First-principles data

crystal  symmetry  system  theory  density of states within about 0.4 eV of the Fermi level [states/eV per atom]
Ag2GaSc4Zn  R-3m  Hf on the Sc site (next to 4 Ag, 3 Ga and 1 Zn), sublattice concentration 1/16  r2SCAN meta-GGA  0.789